tetragonal Sr2ZrSnO6 (I4/m), under biaxial strain of +1.5% in the (001) plane, other dimensions fixed by DFT (PBEsol) (remark: doubtful) => hole conductivity effective mass (directional harmonic mean) 2.218 mₑ
monoclinic Mg5CdO6 (C2/m), under biaxial strain of +1.5% in the (001) plane, other dimensions fixed by DFT (PBE) => hole conductivity effective mass (directional harmonic mean) 1.308 mₑ
cubic ordered AlSb0.25As0.75 (P-43m) by SCAN => hole conductivity effective mass (directional harmonic mean) 0.219 mₑ
kyawthuite (BiSbO4) by DFT (PBEsol) => hole conductivity effective mass (directional harmonic mean) 4.300 mₑ
TiSiO4 (C2), -1% biaxial strain in the (010) plane by optB88-vdW (remark: doubtful) => hole conductivity effective mass (directional harmonic mean) 2.181 mₑ
AlNbO4 (Pbcn) by DFT (PBEsol) => hole conductivity effective mass (directional harmonic mean) 1.433 mₑ, G_Hill 116.3 GPa, polycrystalline Young's modulus (Hill) 300.6 GPa, Poisson's ratio (Voigt–Reuss–Hill average) 0.293, longitudinal wave speed c_L in a polycrystal 8.840 km s⁻¹
monoclinic ordered Zr0.5Ti0.5O2 (P21/m), under an applied pressure of 9 GPa by GLLB-SC (remark: doubtful) => hole conductivity effective mass (directional harmonic mean) 1.395 mₑ
tetragonal SrTiO3, [110], [001] shear strain component = +4.5% by DFT (PBEsol) (remark: doubtful) => hole conductivity effective mass (directional harmonic mean) 1.428 mₑ
tetragonal YLuAl2O6 (I-42m), in the unit cell of LaLuAl2O6 by DFT (PBEsol) => hole conductivity effective mass (directional harmonic mean) 0.983 mₑ
Sr2HfZrO6 (Amm2) by DFT (PBEsol) (remark: doubtful) => hole conductivity effective mass (directional harmonic mean) 1.311 mₑ
trigonal ScGaAl2N4 (P3m1), -1.5% biaxial strain parallel to (0001) by PW91 => hole conductivity effective mass (directional harmonic mean) 0.799 mₑ
monoclinic ordered Sc0.6Al0.4N (C2/m), -3% biaxial strain parallel to (100) by DFT (r2SCAN) => hole conductivity effective mass (directional harmonic mean) 0.425 mₑ, strain energy 31.47 meV/atom, mean in-plane stress (negative in compression) -16.80 GPa
paraelectric LiTaO3, +1.5% biaxial strain parallel to (0001) by DFT (PBEsol) (remark: doubtful) => hole conductivity effective mass (directional harmonic mean) 0.817 mₑ
inverse spinel MgGa2O4 (Imma) by GLLB-SC => hole conductivity effective mass (directional harmonic mean) 1.048 mₑ
cubic Ti4PdPt3Ge4 (P-43m) by WC => hole conductivity effective mass (directional harmonic mean) 0.715 mₑ
orthorhombic MgSiAs2 (Pna21) by GLLB-SC => hole conductivity effective mass (directional harmonic mean) 0.353 mₑ